Relaxed structures from a DFT study of interstitial O near the interface of amorphous Al2O3 on amorphous SiO2

They can include metastable forms and reference structures, such as a clean host or a free molecule. Learned potentials proposed many of the starting structures, and made any amorphous part.

A periodic cell (Al52O149Si35, charge -1, net moment 1 μB), relaxed in r2SCAN:
236
Lattice="11 0 0 0 11 0 0 0 24.3453" pbc="T T T"
Al 2.363 8.418 0.021
Al 5.334 1.001 0.134
Al 2.507 2.88 0.059
O 2.823 6.336 0.12
Si 7.148 7.437 0.223
O 1.029 1.942 0.305
O 4.173 8.697 0.307
Si 8.892 5.162 0.387
O 4.058 2.152 0.527
O 2.368 10.293 0.546
Al 5.974 4.813 0.563
Al 0.861 0.205 0.731
Al 10.501 2.809 0.793
O 9.43 1.533 1.142
O 7.634 4.357 1.094
O 6.089 6.547 1.13
Al 9.862 7.759 1.245
O 8.109 8.319 1.235
O 2.577 3.756 1.612
O 9.543 6.035 1.623
Al 3.82 10.005 1.575
O 5.168 0.125 1.689
O 1.848 7.991 1.674
Al 2.366 6.297 1.864
O 5.417 4.111 2.051
Al 4.078 3.042 2.247
O 10.879 3.548 2.347
O 0.605 10.848 2.475
Al 8.508 1.297 2.556
O 10.511 8.516 2.624
Al 7.427 9.111 2.832
O 7.52 10.849 2.759
O 1.181 5.512 2.9
Al 5.468 6.783 2.86
O 5.823 8.465 2.913
Al 1.251 9.172 2.905
Al 7.11 4.11 2.988
Al 10.301 5.15 2.986
O 3.739 6.397 3.026
O 7.07 2.279 3.061
Al 1.503 3.677 3.075
O 3.054 9.864 3.133
Al 5.925 0.843 3.217
O 4.41 1.892 3.542
O 8.739 4.401 3.663
O 1.618 2.019 3.818
Al 0.302 0.866 3.889
O 9.607 1.418 3.945
O 6.329 5.606 3.91
O 3.017 3.955 4.07
O 8.365 8.42 4.123
O 10.139 6.284 4.304
Al 10.184 8.016 4.383
Al 3.169 5.625 4.582
O 0.928 8.654 4.577
Al 3.869 10.263 4.648
O 5.556 10.813 4.642
Al 3.158 2.276 4.884
Al 9.096 5.213 5.34
Al 9.476 2.403 5.423
O 10.938 3.358 5.429
O 1.85 6.446 5.433
O 0.193 10.964 5.447
O 2.961 0.529 5.508
O 3.567 8.819 5.539
O 4.364 5.584 5.82
Al 6.171 5.913 5.778
Al 7.802 8.201 5.832
O 8.384 3.638 6.03
O 7.936 6.388 5.955
Al 1.933 8.201 5.969
O 9.802 8.337 6.224
O 7.929 10.021 6.17
Al 6.421 10.974 6.241
O 5.997 7.657 6.28
Al 1.586 0.167 6.541
O 3.424 2.967 6.535
Al 9.66 10.445 6.454
O 6.537 1.62 6.604
O 10.251 5.523 6.712
O 9.472 1.266 6.753
Al 0.077 4.047 7.018
O 6.129 4.533 6.988
Al 4.487 8.369 6.992
Al 7.139 3.108 7.137
O 5.484 9.916 7.232
Al 4.38 4.391 7.25
O 2.733 7.298 7.281
O 1.686 9.607 7.34
Al 9.848 6.942 7.647
O 1.29 1.479 7.684
O 1.635 4.332 7.712
Al 2.57 2.788 8.208
O 10.114 10.518 8.19
Al 10.53 1.361 8.303
Al 2.041 5.967 8.255
O 10.198 3.174 8.352
O 3.758 5.521 8.584
O 0.405 6.905 8.566
O 8.787 8.129 8.57
O 4.013 8.829 8.739
O 4.423 3.181 8.775
O 8.688 5.704 8.759
O 7.411 3.265 8.947
Al 2.385 9.416 8.989
Al 5.679 9.616 8.978
Al 8.933 9.738 9.223
Al 9.005 4.062 9.316
O 7.309 10.382 9.314
Al 7.758 7.012 9.432
O 5.071 0.148 9.727
O 6.231 7.894 9.664
Al 5.832 3.558 9.776
O 1.941 2.792 9.92
O 2.409 10.886 9.985
O 10.838 1.088 10.164
O 1.8 5.561 10.192
Al 0.639 6.957 10.31
Al 3.797 5.358 10.351
O 1.886 8.252 10.351
Al 6.67 0.635 10.516
O 5.62 5.176 10.51
Al 1.59 1.286 10.782
O 9.545 9.893 10.829
O 8.295 1.229 10.928
O 9.779 4.183 10.896
O 5.935 2.388 11.125
Al 4.008 10.841 11.079
Si 9.668 0.441 11.187
Al 1.494 3.985 11.249
O 7.799 6.741 11.178
O 4.043 6.917 11.209
Al 5.903 6.969 11.258
O 10.33 7.312 11.303
O 3.301 4.158 11.715
Si 2.938 8.037 11.653
O 3.119 1.036 12.049
O 3.662 9.385 11.952
O 5.84 10.89 11.954
O 0.956 2.402 12.182
Si 9.046 7.087 12.212
O 7.593 3.989 12.284
Si 9.17 4.303 12.396
Si 6.435 2.959 12.604
O 0.9 5.002 12.571
O 10.211 0.641 12.703
O 2.018 7.4 12.808
O 6.031 7.764 12.832
O 9.253 5.752 13.095
O 8.586 8.271 13.202
Si 10.803 2.027 13.3
Si 3.692 4.008 13.316
O 9.754 3.216 13.41
O 5.294 3.844 13.352
Si 6.098 0.245 13.505
O 6.859 1.692 13.53
Si 1.64 6 13.567
Si 3.245 1.099 13.681
Si 7.087 8.429 13.839
O 3.089 2.678 14.034
O 3.053 5.298 14.065
O 4.653 0.506 14.19
O 6.883 10.026 14.179
O 2.123 0.188 14.399
O 0.183 1.765 14.843
O 0.674 6.399 14.78
O 7.06 7.721 15.295
Si 1.078 0.632 15.555
O 0.227 10.4 16.119
Si 10.973 6.524 16.207
O 9.773 5.457 16.449
O 10.351 8.005 16.429
O 1.891 1.29 16.767
Si 6.848 7.83 16.881
O 5.381 7.234 17.223
Si 10.678 9.366 17.232
O 1.113 6.263 17.313
O 7.039 9.409 17.345
O 8.133 1.187 17.587
O 7.791 6.743 17.622
O 1.653 3.707 17.665
Si 8.836 5.529 17.778
O 3.151 8.23 17.848
O 8.189 4.021 17.955
O 9.417 9.977 18.014
Si 1.86 2.176 18.095
Si 7.938 10.59 18.073
Si 1.833 5.195 18.265
O 3.4 5.621 18.27
Si 4.189 7.051 18.263
O 0.71 9.043 18.418
Si 8.003 2.521 18.576
O 3.277 2.007 18.866
Si 2.216 8.975 18.927
O 9.756 6.048 19.015
O 0.73 1.596 19.13
O 2.746 10.467 19.116
O 6.511 2.3 19.206
O 7.286 10.787 19.557
O 1.103 5.18 19.72
O 9.05 2.413 19.833
O 4.695 7.256 19.803
Si 3.335 0.743 19.883
O 4.838 0.428 20.247
Si 6.338 0.977 20.151
Si 10.668 5.693 20.309
O 2.331 8.132 20.306
Si 0.765 1.326 20.75
Si 3.657 7.531 21.031
O 2.334 1.071 21.138
O 9.694 4.665 21.089
Si 9.615 3.085 21.214
O 10.831 0.124 21.257
O 0.013 6.773 21.423
O 0.151 2.625 21.475
O 6.656 1.403 21.642
O 3.358 6.196 21.868
O 4.33 8.633 21.998
O 9.921 8.925 22.096
O 8.695 2.69 22.471
Si 10.042 10.465 22.532
Si 0.035 7.858 22.61
O 8.568 0.086 22.756
Si 7.719 1.453 22.843
O 1.542 8.38 22.866
O 2.52 4.027 23.143
Si 3.412 5.356 23.249
Si 5.05 9.164 23.317
O 5.111 10.74 23.328
O 6.473 8.394 23.493
O 4.95 4.933 23.567
O 8.042 6.269 23.843
O 10.815 10.509 23.927
O 10.55 7.393 24.077
O 6.867 1.728 24.177
O 9.999 4.189 24.175

A periodic cell (Al52O149Si35, charge -1, net moment 1 μB), relaxed in r2SCAN:
236
Lattice="11 0 0 0 11 0 0 0 24.3453" pbc="T T T"
Al 2.025 9.008 0.018
Al 5.335 1.134 0.087
Al 2.398 2.914 0.137
O 0.863 2.049 0.193
O 3.874 9.028 0.231
O 2.986 6.189 0.343
Si 7.011 7.54 0.267
Si 8.773 5.287 0.429
O 4.042 2.258 0.488
Al 5.853 4.917 0.603
O 2.097 10.677 0.718
Al 10.431 2.959 0.75
Al 0.387 0.478 0.978
O 7.518 4.473 1.129
O 9.618 1.461 1.23
O 5.943 6.651 1.168
Al 9.81 7.812 1.234
O 8.04 8.387 1.24
O 1.748 8.217 1.59
Al 3.64 10.299 1.556
O 5.093 0.27 1.662
O 9.466 6.105 1.67
O 2.449 3.581 1.787
Al 2.311 6.544 1.897
O 5.306 4.196 2.091
Al 4.034 3.033 2.216
O 10.815 3.625 2.295
Al 8.493 1.303 2.566
O 10.446 8.67 2.57
O 0.446 0.053 2.735
O 7.44 10.898 2.691
O 1.152 5.656 2.849
Al 7.388 9.163 2.822
Al 5.348 6.893 2.908
Al 1.165 9.391 2.877
O 7.044 2.341 2.953
Al 7.044 4.194 2.965
Al 10.287 5.177 3.04
O 5.785 8.55 2.979
O 3.005 10.001 3.149
Al 5.897 0.929 3.178
O 3.604 6.631 3.19
Al 1.383 3.792 3.274
O 4.388 1.988 3.6
O 8.627 4.484 3.69
O 1.617 2.086 3.944
O 6.27 5.709 3.894
O 9.355 1.293 4.091
O 8.362 8.489 4.096
Al 0.169 1.112 4.242
O 2.898 4.116 4.299
O 10.059 6.422 4.262
Al 10.173 8.117 4.297
O 0.963 8.613 4.471
Al 3.855 10.354 4.634
O 5.555 10.898 4.639
O 0.12 4.261 4.747
Al 3.042 5.796 4.712
Al 3.122 2.371 4.936
Al 9.175 5.238 5.289
O 3.585 8.847 5.549
O 2.96 0.547 5.589
O 0.172 10.826 5.585
Al 9.017 2.01 5.684
O 10.832 2.366 5.713
Al 6.184 5.984 5.71
O 4.381 5.765 5.825
Al 7.885 8.19 5.787
Al 1.899 8.337 5.89
O 7.97 6.369 5.986
O 1.968 6.598 6.025
Al 6.588 0.038 6.12
O 7.042 1.73 6.176
O 8.628 3.678 6.182
O 6.107 7.772 6.182
O 9.834 8.318 6.216
O 7.987 9.973 6.169
Al 1.593 0.105 6.603
O 3.533 2.951 6.65
Al 9.729 10.246 6.614
Al 10.915 3.819 6.728
O 10.329 5.484 6.715
Al 4.745 8.637 6.839
O 6.085 4.542 6.892
O 9.326 0.988 7.077
Al 7.195 3.24 7.094
Al 4.315 4.546 7.22
O 5.601 10.141 7.227
O 1.752 9.45 7.323
O 1.477 4.153 7.521
Al 9.827 6.881 7.618
Al 1.741 5.875 7.678
O 1.332 1.333 7.806
Al 2.447 2.781 8.189
O 10.208 3.059 8.333
O 3.433 5.817 8.283
O 10.297 10.287 8.326
Al 10.556 1.246 8.401
O 0.473 6.925 8.445
O 4.064 8.775 8.493
O 8.785 8.067 8.565
O 8.699 5.636 8.73
O 7.373 3.245 8.889
O 4.292 3.625 8.942
Al 2.462 9.349 8.987
Al 5.766 9.618 8.966
Al 9.062 3.988 9.274
Al 8.999 9.64 9.313
O 7.386 10.371 9.327
Al 7.74 6.939 9.402
O 6.246 7.916 9.622
O 5.109 0.112 9.713
Al 5.861 3.632 9.804
O 1.955 2.71 9.923
O 2.473 10.81 9.976
Al 3.706 5.296 10.065
O 10.86 0.985 10.239
O 1.758 5.402 10.206
Al 0.71 6.837 10.205
O 5.661 5.286 10.338
O 1.931 8.171 10.279
Al 6.716 0.621 10.521
Al 1.628 1.208 10.796
O 9.811 4.113 10.858
O 8.325 1.215 10.969
O 9.498 9.836 10.951
O 5.956 2.392 11.088
O 7.805 6.724 11.141
O 4.023 6.821 11.088
Al 4.06 10.786 11.09
Al 5.873 6.952 11.205
O 10.357 7.231 11.17
Si 9.672 0.388 11.271
Al 1.546 3.923 11.276
Si 2.959 7.94 11.594
O 3.363 4.108 11.668
O 3.73 9.275 11.862
O 5.847 10.883 11.939
O 3.138 0.952 12.054
Si 9.089 7.047 12.135
O 0.991 2.329 12.194
O 7.626 3.963 12.226
Si 9.211 4.259 12.355
Si 6.474 2.936 12.584
O 0.947 4.888 12.643
O 10.217 0.605 12.78
O 2.03 7.336 12.753
O 6.031 7.731 12.785
O 9.314 5.717 13.023
O 8.605 8.188 13.176
Si 10.836 2.005 13.323
O 5.354 3.843 13.322
Si 3.749 3.997 13.259
O 9.763 3.176 13.39
Si 6.126 0.211 13.498
O 6.882 1.663 13.505
Si 1.695 5.947 13.563
Si 3.278 1.077 13.686
Si 7.1 8.369 13.802
O 3.162 2.661 13.998
O 3.136 5.288 14.03
O 6.927 9.98 14.123
O 4.684 0.459 14.187
O 2.151 0.185 14.417
O 0.765 6.386 14.79
O 0.234 1.789 14.869
O 7.01 7.69 15.274
Si 1.101 0.626 15.571
O 0.216 10.398 16.093
Si 0.053 6.481 16.214
O 9.841 5.422 16.423
O 10.445 7.966 16.444
O 1.919 1.242 16.8
Si 6.865 7.784 16.874
Si 10.723 9.35 17.222
O 1.17 6.173 17.327
O 5.432 7.166 17.313
O 7.069 9.367 17.33
O 8.189 1.138 17.568
O 7.858 6.707 17.562
Si 8.891 5.487 17.743
O 1.605 3.613 17.792
O 8.247 3.976 17.909
O 3.162 8.107 17.863
O 9.445 9.913 18.013
Si 7.973 10.545 18.061
Si 1.858 2.073 18.165
Si 1.862 5.121 18.318
O 3.442 5.512 18.305
Si 4.213 6.957 18.324
O 0.782 9.101 18.399
Si 8.064 2.483 18.546
O 3.281 1.948 18.931
Si 2.272 8.927 18.923
O 9.787 5.991 19.003
O 2.929 10.372 19.098
O 0.765 1.369 19.17
O 6.568 2.273 19.169
O 7.323 10.759 19.544
O 9.11 2.383 19.806
O 1.142 5.195 19.773
Si 3.397 0.663 19.918
O 4.657 7.186 19.879
Si 6.404 0.972 20.143
O 4.909 0.446 20.308
Si 10.681 5.667 20.319
O 2.298 8.106 20.317
Si 0.816 1.228 20.812
O 9.726 4.62 21.097
Si 3.616 7.544 21.093
O 2.374 0.904 21.174
Si 9.717 3.033 21.182
O 0.282 2.642 21.361
O 10.971 6.782 21.417
O 10.836 0.152 21.494
O 6.783 1.437 21.608
O 3.299 6.284 22.019
O 4.273 8.75 21.95
O 9.849 8.913 22.148
O 8.905 2.537 22.48
Si 10.973 7.838 22.619
Si 10.003 10.414 22.692
O 8.523 0.014 22.916
Si 7.778 1.44 22.856
O 1.446 8.47 22.859
O 2.48 4.061 23.218
Si 4.895 9.324 23.302
O 5.062 10.898 23.266
Si 3.414 5.362 23.355
O 4.98 4.914 23.507
O 6.278 8.519 23.604
O 7.913 6.387 23.884
O 9.8 4.273 24.15
O 10.505 7.345 24.081
O 10.738 10.355 24.133
O 6.918 1.789 24.17

A periodic cell (Al52O149Si35), relaxed in r2SCAN:
236
Lattice="11 0 0 0 11 0 0 0 24.3453" pbc="T T T"
Al 5.359 1.077 0.047
Al 2.422 2.877 0.016
O 0.878 2.035 0.199
Si 6.995 7.505 0.239
O 3.904 8.995 0.225
O 2.963 6.189 0.284
O 4.056 2.21 0.379
Si 8.753 5.262 0.377
Al 5.86 4.89 0.567
O 2.1 10.627 0.643
Al 10.419 2.916 0.734
Al 0.41 0.415 0.885
O 7.525 4.428 1.099
O 9.608 1.43 1.202
O 5.939 6.615 1.158
Al 9.785 7.813 1.183
O 8.018 8.365 1.211
Al 3.616 10.275 1.537
O 2.549 3.617 1.646
O 9.384 6.112 1.637
O 1.773 8.186 1.581
O 5.039 0.289 1.657
Al 2.302 6.498 1.855
Al 4.089 2.941 2.095
O 5.321 4.153 2.052
O 10.787 3.583 2.321
Al 8.445 1.209 2.493
O 10.461 8.539 2.574
O 7.367 10.831 2.634
O 0.403 10.954 2.627
O 1.081 5.585 2.723
Al 7.367 9.1 2.819
O 7.044 2.3 2.94
Al 7.039 4.151 2.941
Al 10.233 5.195 2.906
Al 5.327 6.835 2.898
Al 1.154 9.323 2.869
Al 1.461 3.731 3.021
O 5.769 8.488 2.999
O 2.977 10.006 3.14
Al 5.861 0.922 3.171
O 3.57 6.567 3.184
O 4.365 2.039 3.588
O 1.654 2.024 3.7
O 8.644 4.431 3.7
O 6.276 5.659 3.884
Al 0.15 1.088 4.029
O 9.274 1.108 4.034
O 8.372 8.402 4.077
O 2.651 4.164 4.328
O 10.166 6.253 4.298
Al 10.188 7.993 4.299
O 0.958 8.568 4.48
Al 3.816 10.412 4.625
O 5.535 10.915 4.637
Al 3.014 5.805 4.755
Al 2.985 2.433 4.93
O 10.629 2.735 4.902
Al 9.112 5.204 5.319
Al 8.973 2.07 5.527
O 0.245 10.93 5.495
O 2.953 0.632 5.576
O 3.571 8.909 5.558
Al 6.181 5.979 5.703
O 4.385 5.727 5.808
Al 7.903 8.207 5.79
O 0.64 2.952 5.919
Al 1.893 8.387 5.923
O 7.972 6.374 5.988
Al 6.599 0.05 6.095
O 2.006 6.643 6.108
O 8.031 10.016 6.122
O 7.088 1.733 6.175
O 8.644 3.682 6.24
O 6.109 7.78 6.159
O 9.854 8.294 6.183
Al 9.769 10.36 6.511
Al 1.6 0.205 6.603
O 3.462 3.036 6.643
O 10.369 5.452 6.662
Al 4.758 8.672 6.822
O 9.552 1.154 6.897
O 6.106 4.536 6.893
Al 7.21 3.229 7.139
Al 10.918 3.9 7.206
Al 4.341 4.54 7.24
O 5.644 10.151 7.223
O 1.732 9.531 7.333
Al 9.872 6.881 7.601
Al 1.864 5.956 7.799
O 1.359 1.361 7.886
O 1.5 4.258 7.858
Al 2.517 2.816 8.288
O 3.557 5.849 8.339
O 10.218 10.369 8.258
Al 10.579 1.236 8.434
O 10.131 3.033 8.527
O 0.489 6.936 8.47
O 8.813 8.064 8.54
O 4.066 8.809 8.473
O 8.726 5.618 8.738
O 7.329 3.246 8.938
O 4.287 3.559 8.931
Al 2.478 9.408 8.996
Al 5.771 9.628 8.973
Al 8.988 9.652 9.282
O 7.387 10.385 9.317
Al 8.963 3.989 9.429
Al 7.774 6.948 9.406
O 6.271 7.917 9.616
O 5.121 0.117 9.735
Al 5.809 3.612 9.856
O 1.973 2.729 10.004
O 2.499 10.844 10.007
Al 3.721 5.358 10.15
O 10.892 0.962 10.26
O 1.806 5.471 10.271
Al 0.726 6.88 10.252
O 1.951 8.214 10.285
O 5.636 5.274 10.377
Al 6.726 0.624 10.545
Al 1.641 1.224 10.855
O 8.345 1.232 10.934
O 9.79 4.159 10.948
O 9.506 9.843 10.914
O 5.954 2.395 11.142
O 7.818 6.719 11.145
O 4.053 6.886 11.117
Al 4.076 10.816 11.126
Al 5.9 6.969 11.223
O 10.356 7.243 11.193
Si 9.68 0.39 11.271
Al 1.564 3.946 11.329
Si 2.966 7.985 11.623
O 3.382 4.146 11.715
O 3.721 9.321 11.916
O 5.864 10.892 11.966
O 3.154 0.992 12.078
O 0.974 2.34 12.239
Si 9.09 7.069 12.162
O 7.62 3.98 12.284
Si 9.202 4.29 12.449
Si 6.472 2.947 12.641
O 0.943 4.908 12.677
O 10.182 0.619 12.79
O 2.023 7.35 12.751
O 6.052 7.746 12.799
O 9.296 5.76 13.087
O 8.609 8.238 13.165
Si 3.749 4.02 13.315
Si 10.815 2.007 13.362
O 5.352 3.846 13.384
Si 6.129 0.223 13.532
O 6.901 1.666 13.537
O 9.759 3.195 13.464
Si 1.691 5.974 13.592
Si 3.275 1.1 13.715
Si 7.112 8.387 13.825
O 3.144 2.683 14.035
O 3.131 5.318 14.068
O 4.685 0.489 14.208
O 6.918 9.989 14.162
O 2.143 0.184 14.405
O 0.754 6.426 14.804
O 0.216 1.765 14.9
O 7.055 7.687 15.284
Si 1.097 0.599 15.577
O 0.207 10.373 16.089
Si 0.034 6.48 16.23
O 9.825 5.414 16.421
O 10.415 7.956 16.481
O 1.941 1.202 16.795
Si 6.871 7.77 16.883
Si 10.707 9.347 17.237
O 1.154 6.153 17.334
O 5.423 7.151 17.271
O 7.063 9.348 17.358
O 8.168 1.122 17.575
O 7.845 6.686 17.588
Si 8.881 5.464 17.747
O 1.62 3.587 17.756
O 3.145 8.084 17.826
O 8.243 3.953 17.909
O 9.439 9.917 18.036
Si 1.868 2.051 18.148
Si 7.96 10.535 18.083
Si 1.864 5.09 18.301
O 3.44 5.495 18.285
Si 4.206 6.942 18.284
O 0.782 9.116 18.402
Si 8.048 2.467 18.549
O 3.276 1.928 18.939
Si 2.277 8.913 18.894
O 9.783 5.947 19.011
O 0.758 1.351 19.139
O 2.969 10.342 19.076
O 6.55 2.271 19.171
O 7.312 10.762 19.569
O 9.088 2.354 19.821
O 1.145 5.132 19.76
O 4.662 7.189 19.836
Si 3.397 0.635 19.913
Si 6.391 0.98 20.156
O 4.901 0.448 20.346
Si 10.69 5.613 20.311
O 2.292 8.086 20.287
Si 0.799 1.178 20.773
Si 3.618 7.529 21.044
O 9.738 4.577 21.115
O 2.35 0.846 21.158
Si 9.719 2.99 21.188
O 10.806 0.093 21.426
O 0.28 2.581 21.363
O 10.997 6.724 21.409
O 6.769 1.484 21.618
O 4.25 8.73 21.93
O 3.315 6.265 21.969
O 9.834 8.847 22.112
O 8.936 2.492 22.514
Si 10.97 7.79 22.593
Si 9.972 10.36 22.62
Si 7.785 1.403 22.843
O 1.436 8.427 22.848
O 8.487 10.954 22.837
O 2.472 4.054 23.137
O 5.096 10.848 23.237
Si 3.408 5.351 23.302
Si 4.902 9.282 23.269
O 4.966 4.888 23.488
O 6.274 8.463 23.557
O 7.88 6.345 23.841
O 10.488 7.296 24.058
O 10.69 10.327 24.072
O 6.954 1.718 24.192
O 9.835 4.269 24.164
Al 2.071 8.931 24.333

A periodic cell (Al52O149Si35), relaxed in r2SCAN:
236
Lattice="11 0 0 0 11 0 0 0 24.3453" pbc="T T T"
O 2.865 6.335 0.12
Al 2.362 8.286 0.057
Al 5.257 1.072 0.184
Al 2.512 2.995 0.181
Si 7.132 7.449 0.227
O 4.162 8.68 0.332
O 1.086 1.986 0.409
Si 8.909 5.172 0.411
Al 5.986 4.814 0.586
O 4.018 2.238 0.699
O 2.302 10.207 0.666
Al 0.87 0.24 0.8
Al 10.539 2.848 0.798
O 7.65 4.379 1.147
O 6.067 6.562 1.134
O 9.474 1.586 1.209
Al 9.867 7.731 1.234
O 8.111 8.301 1.251
Al 3.821 9.982 1.576
O 5.129 0.141 1.717
O 2.571 4.006 1.697
O 9.59 6.007 1.672
O 1.824 7.852 1.699
Al 2.41 6.135 1.889
O 5.429 4.162 2.11
O 10.967 3.669 2.286
Al 4.032 3.193 2.428
Al 8.499 1.285 2.558
O 10.509 8.565 2.574
O 0.606 10.879 2.554
O 7.492 10.853 2.739
Al 7.428 9.112 2.805
Al 1.278 9.164 2.817
Al 5.453 6.796 2.861
O 5.824 8.479 2.942
Al 7.123 4.125 2.982
O 7.075 2.287 3.07
Al 10.292 5.109 3.092
O 3.743 6.422 3.084
Al 5.911 0.866 3.194
O 3.077 9.813 3.154
Al 1.444 3.71 3.309
O 1.345 5.588 3.259
O 4.43 1.909 3.61
O 8.724 4.352 3.757
O 1.639 1.992 3.89
O 6.395 5.664 3.906
Al 0.271 0.87 3.983
O 9.519 1.32 4.024
O 3.101 3.941 4.138
O 8.392 8.454 4.103
O 10.063 6.345 4.3
Al 10.202 8.055 4.305
O 0.98 8.563 4.487
Al 2.949 5.708 4.596
Al 3.887 10.256 4.631
O 5.577 10.825 4.652
O 0.286 4.039 4.832
Al 3.187 2.251 4.937
Al 9.115 5.247 5.354
Al 9.041 2.124 5.543
O 0.249 10.852 5.488
O 3.008 0.49 5.574
O 10.896 2.82 5.612
O 3.576 8.798 5.594
O 4.329 5.691 5.73
Al 6.147 5.97 5.699
Al 7.885 8.2 5.795
Al 1.893 8.29 5.921
O 7.955 6.388 6.038
Al 6.593 0.022 6.127
O 1.961 6.549 6.053
O 7.077 1.706 6.186
O 8.583 3.702 6.226
O 6.084 7.761 6.158
O 9.861 8.323 6.208
O 8.02 9.997 6.167
Al 9.764 10.302 6.527
Al 1.62 0.108 6.584
O 3.462 2.952 6.612
O 10.313 5.472 6.725
O 9.556 1.115 6.864
O 6.053 4.529 6.883
Al 4.744 8.615 6.871
Al 7.158 3.217 7.113
Al 10.848 3.865 7.085
Al 4.282 4.535 7.174
O 5.615 10.116 7.236
O 1.719 9.462 7.333
Al 9.833 6.903 7.619
O 1.465 4.173 7.663
Al 1.782 5.896 7.73
O 1.311 1.37 7.755
Al 2.485 2.781 8.241
O 3.481 5.819 8.285
O 10.198 10.361 8.273
Al 10.56 1.221 8.41
O 0.469 6.934 8.446
O 10.113 3.022 8.465
O 4.043 8.79 8.511
O 8.771 8.066 8.551
O 8.677 5.612 8.751
O 7.297 3.23 8.909
O 4.232 3.551 8.896
Al 2.445 9.373 9.003
Al 5.737 9.63 8.987
Al 8.948 9.653 9.285
O 7.351 10.393 9.32
Al 8.944 3.975 9.389
Al 7.728 6.937 9.399
O 6.233 7.916 9.61
O 5.079 0.133 9.718
Al 5.769 3.611 9.806
O 1.915 2.703 9.949
O 2.454 10.839 9.976
Al 3.672 5.336 10.099
O 10.858 0.965 10.237
O 1.748 5.425 10.195
Al 0.69 6.855 10.22
O 5.588 5.271 10.328
O 1.905 8.193 10.283
Al 6.687 0.645 10.527
Al 1.602 1.214 10.845
O 8.311 1.239 10.924
O 9.78 4.125 10.912
O 9.472 9.846 10.912
O 5.912 2.405 11.107
O 7.767 6.701 11.135
O 3.999 6.853 11.101
O 10.311 7.226 11.146
Al 4.04 10.815 11.111
Al 5.851 6.96 11.204
Si 9.644 0.394 11.255
Al 1.506 3.933 11.286
Si 2.929 7.968 11.61
O 3.324 4.13 11.674
O 3.699 9.303 11.871
O 5.819 10.91 11.944
O 3.092 0.958 12.083
Si 9.053 7.055 12.128
O 0.941 2.341 12.219
O 7.594 3.981 12.232
Si 9.178 4.279 12.408
Si 6.432 2.968 12.6
O 0.895 4.923 12.622
O 1.982 7.358 12.747
O 10.159 0.614 12.769
O 6.014 7.766 12.765
O 9.269 5.748 13.049
O 8.585 8.236 13.12
Si 10.781 2.002 13.346
O 5.313 3.884 13.325
Si 3.705 4.028 13.273
O 9.723 3.189 13.435
Si 6.102 0.24 13.506
O 6.855 1.693 13.508
Si 1.63 5.974 13.566
Si 3.247 1.1 13.719
Si 7.091 8.404 13.777
O 3.128 2.688 14.006
O 3.071 5.314 14.032
O 6.913 10.01 14.112
O 4.662 0.487 14.194
O 2.138 0.218 14.478
O 0.672 6.418 14.766
O 0.163 1.754 14.885
O 7.047 7.711 15.236
Si 1.069 0.645 15.625
Si 10.961 6.536 16.196
O 0.25 10.385 16.164
O 9.778 5.447 16.431
O 10.318 8.009 16.418
O 1.833 1.333 16.844
Si 6.851 7.841 16.828
O 5.369 7.303 17.194
O 1.114 6.308 17.292
Si 10.669 9.345 17.258
O 7.074 9.419 17.276
O 8.132 1.192 17.599
O 7.77 6.728 17.56
O 1.692 3.773 17.677
Si 8.819 5.52 17.747
O 8.166 4.016 17.942
O 3.184 8.355 17.9
O 9.422 9.983 18.04
Si 7.938 10.589 18.061
Si 1.847 2.252 18.152
Si 1.843 5.268 18.266
O 3.4 5.722 18.277
Si 4.202 7.143 18.268
O 0.686 8.971 18.442
Si 7.983 2.524 18.588
O 3.27 2.039 18.896
O 9.728 6.055 18.984
Si 2.183 9.009 18.983
O 0.712 1.754 19.223
O 6.497 2.281 19.229
O 2.574 10.537 19.229
O 7.248 10.756 19.531
O 1.101 5.257 19.717
O 9.028 2.445 19.85
O 4.735 7.313 19.805
Si 3.288 0.789 19.931
Si 6.298 0.936 20.138
O 4.793 0.387 20.208
Si 10.651 5.75 20.282
O 2.347 8.134 20.337
Si 0.75 1.392 20.824
Si 3.692 7.551 21.034
O 9.722 4.708 21.088
O 2.336 1.201 21.202
Si 9.539 3.141 21.239
O 10.906 0.097 21.268
O 10.949 6.879 21.363
O 0.019 2.588 21.627
O 6.588 1.296 21.655
O 3.415 6.202 21.866
O 4.336 8.653 22.022
O 9.876 8.99 22.2
O 8.479 2.86 22.423
Si 10.995 7.885 22.617
Si 10.073 10.541 22.566
O 8.642 0.261 22.774
Si 7.651 1.529 22.83
O 1.508 8.365 22.917
O 2.534 4.043 23.183
Si 3.452 5.356 23.24
Si 5.023 9.199 23.349
O 4.999 10.779 23.41
O 6.468 8.457 23.535
O 4.978 4.909 23.579
O 8.025 6.265 23.879
O 10.835 10.597 23.965
O 10.506 7.327 24.057
O 6.799 1.772 24.181
O 9.977 4.181 24.157
